Computed values

Crystal	Space group	System	Method	Remark	Result
tetragonal niobium monophosphide	I4$_1$md	(100) face, 5.0 Å thick film	PET-OMat-S+D3(BJ) (machine-learned potential)	-	surface energy γ 3.27 J m-2
orthorhombic NbMo$_2$	Fmmm	substitutional Ta impurity at the Nb site (TaNb), 8.33% Ta doping	GGA-PBE	-	density of states within about 0.4 eV of the Fermi energy 0.576 states/eV per atom
La8O4Se3S5	P1	-	PBEsol+D3(BJ)	doubtful	direction-averaged hole mass m$_h$ (harmonic mean) 0.794 m_e
tetragonal Al$_3$Sn	I4/mmm	(100) face, 8.5 Å thick film	GGA-PBEsol	-	density of states within about 0.2 eV of the Fermi energy 0.503 states/eV per atom
trigonal MoReS$_3$Te	P3m1	substitutional Se impurity at the Te site (SeTe), site fraction 1/4	PBE+D3(BJ)	-	density of states within about 0.4 eV of the Fermi energy 0.249 states/eV per atom
orthorhombic CoCuSi$_2$	Pmc2$_1$	-	WC	-	density of states within about 0.2 eV of the Fermi energy 0.304 states/eV per atom
TaSiAs	P4/nmm	(100) surface, 5.2 Å film	r²SCAN	-	surface energy γ 2.13 J m-2
TiS2	P42/mnm	-	GGA-PBEsol	-	density of states within about 0.4 eV of the Fermi energy 0.224 states/eV per atom
zinc-blende AlAs	F-43m	-	r²SCAN	-	highest phonon frequency at q = 0 for the cell used in the calculation 396.0 cm⁻¹
Al3P2As	Imm2	-	GGA-PBE	doubtful	electron effective mass m* 0.33 m_e
tetragonal NbCo$_2$Ni	P4/mmm	substitutional Zr impurity at the Nb site (ZrNb), 25% Zr doping	LDA	doubtful: the average over energy may be far from the value at the Fermi level itself, and can even change the other way	DOS spin polarization near E$_F$ -27.18 %
trigonal SnPtS$_2$Se$_2$	P3m1	-	RPBE	-	computed maximum bandgap in the neighbourhood of the Fermi energy 0.520 eV; computed ε(lowest unoccupied) − ε(highest occupied) 0.520 eV
monoclinic GaAlN$_2$	Cm	-	PBE+D3	-	computed maximum bandgap in the neighbourhood of the Fermi energy 2.899 eV; computed ε(lowest unoccupied) − ε(highest occupied) 2.899 eV
trigonal TaWS$_3$Se	P3m1	neutral Se vacancy (VSe), supercell of 24 atoms	r2SCAN+D3(BJ)	-	average outward movement of the atoms coordinating the defect site -0.056 angstrom; maximum host-atom displacement Δr$_{max}$ 0.068 angstrom
RuGeS	Pmn21	(100) surface, 7.4 Å film	PBE0@PBE	-	computed minimum direct band gap 0.450 eV
rhombohedral TiNbC$_2$	R-3m	-	GGA-PBEsol	-	density of states within about 0.4 eV of the Fermi energy 0.312 states/eV per atom